r2SCAN predicts that C4 Nb1 Ta2 Ti1 (space group P2/m) has a bulk modulus B_0 of 312 GPa.

HSE06 gives Ag1 Ga1 Mg1 Se3 (space group Cm) a theoretical bandgap of 1.30 eV.